a-SiO<sub>2</sub> (4.1 OH/nm²), MoO2Br2 adsorbed, 1.45 nm² cell by ωB97M-V//r2SCAN+rVV10 (remark: not checked against measurements; one patch of a glass that a learned potential made; the slab has a lower form) → molecular E<sub>ads</sub>, negative for exothermic adsorption -0.86 eV